First-principles data

Ti3SiC2 in P6_3/mmc, W(i) migration by r2SCAN (remark: not checked against measurements) -> in-plane migration barrier, (001) plane 0.53 eV, dissolution energy of W at the rate-limiting saddle point (reference: bulk tungsten) 3.18 eV
hafnium silicide (Hf2Si) in I4/mcm, Si self-interstitial by r2SCAN (remark: this method missed its lab check on diffusion in compounds; a lower path may exist) -> basal-plane migration energy 1.59 eV, basal-plane diffusion activation energy Q, E_f + Em, stoichiometric composition at 300 °C 6.31 eV, basal-plane migration barrier relative to the lowest metastable state on the path 1.56 eV
Al in Fm-3m, monovacancy, larger 256-site supercell by RPBE (remark: the same calculation in r2SCAN missed its lab check on diffusion in compounds, but not in pure metals) -> E_mig 0.60 eV
TaC in Fm-3m, Ag migration by the interstitial mechanism by RPBE on r2SCAN geometries (remark: not checked against measurements) -> migration energy for three-dimensional diffusion 2.74 eV, dissolution energy of Ag at the rate-limiting saddle point (reference: bulk silver) 13.14 eV, E_int − E_min, with E_int for the true interstitial and E_min for the lowest-energy form, on a host site 0.96 eV, migration barrier for purely interstitial diffusion, without occupying a host lattice site 1.79 eV
cubic diamond (C), Br(i) migration, path: the lowest for long-range travel, charge +1 by r2SCAN -> E_mig 5.96 eV
vacant Ru site at the Al-terminated (001) facet of Ru2Al3 (structure type Os2Al3), most stable termination, unreconstructed by r2SCAN (remark: this method missed its lab check on pure metals' adatoms; uses lower magnetic states in which it wasn't relaxed) -> energy barrier to migration 3.12 eV, Arrhenius activation energy for diffusion (formation + migration), stoichiometric material at 300 °C 4.68 eV
bixbyite In2O3 in Ia-3, Ru migration by the interstitial mechanism, path: the lowest for long-range travel, charge +2 by HSE06 (remark: a change of spin could lower the barrier; not checked against measurements) -> E_mig 2.38 eV, migration volume (positive if pressure raises the barrier) 9.6 Å3
titanium carbide (TiC) in Fm-3m, Si(i) migration by RPBE on r2SCAN geometries (remark: not checked against measurements) -> migration energy for three-dimensional diffusion 2.58 eV, dissolution energy of Si at the rate-limiting saddle point (reference: bulk silicon) 7.60 eV